First-principles data

Experimentally, K2O2 (Cmce) has a formation enthalpy of -494.1 kJ/mol (298.15 K).
Task: estimate the HSE06 hybrid DFT result for hexagonal KO [P63/mmc] (remark: doubtful: it includes the strain energy of another functional's geometry).
Answer: formation energy from the elements -1.01 eV atom⁻¹

Q: What does HSE06+D3 give for tetragonal H8N2IBr [P4mm]?
A: The mass density is 2.646 g/cm3, the avg. NN distance rNN is 1.273 angstrom, the unit cell dimension a is 5.931 angstrom, the unit-cell edge length c is 4.334 angstrom, the average distance from I to its 4 nearest neighbors is 2.564 angstrom and the average distance from Br to its 4 nearest neighbors is 2.392 angstrom.

Task: estimate the OFR2 result for monoclinic Ge2PtS6 [C2/m].
Answer: me* 0.56 m_e

Task: estimate the HSE06+D3 result for Y2Se3 [R-3m] (on the lattice of Sc2Se3).
Answer: calculated band gap Eg 1.98 eV

Q: What does DFT (PBEsol) give for rhombohedral Cd6BeS7 [R3m]?
A: The volume is 23.2 Å³ per atom.

Task: estimate the HISS result for Ba3SrTa2O9 [P-3m1] (remark: without LO-TO splitting).
Answer: ω_max(Γ) 874 cm^-1

Q: What does DFT (PBEsol) give for tetragonal BaNiRhP2 [I-4m2]?
A: The calculated band gap Eg is 0.00 eV.

Q: What does revM11 give for orthorhombic SbNO [I212121]?
A: The calculated Eg (direct) is 7.893 eV.

Task: estimate the DFT (PBEsol) result for tetragonal WNi3 [I4/mmm].
Answer: density of electronic states g(E) within roughly 0.2 eV on either side of the Fermi level 0.677 states/eV per atom, mean Fermi velocity ⟨vF⟩ 3.131 10⁵ m/s, Hill shear modulus 113.1 GPa, aggregate Young's modulus Y (VRH) 298.6 GPa, second-order elastic constant C11 368.4 GPa and second-order elastic constant C12 251.7 GPa

Q: What does AM05 give for hexagonal YCu2Al3 [P6/mmm] (sheared by +4.5% between the [0001] and [11-20] axes)?
A: The density of electronic states g(E) within roughly 0.2 eV on either side of the Fermi level is 0.264 states/eV per atom, the total energy per atom referenced to zero strain is 8.895 meV/atom and the τ is 3.887 GPa.

Q: What does SevenNet-l3i5 (machine-learned potential) give for monoclinic Cs2Ga2Bi2O [C2/m]?
A: The volume is 36.1 Å³ per atom.

Task: estimate the DFT-LDA result for tetragonal LaHgAsO [P4/nmm] (remark: doubtful: the gap is so narrow that the bands may be crossed or inverted).
Answer: calculated Eg (direct) 0.104 eV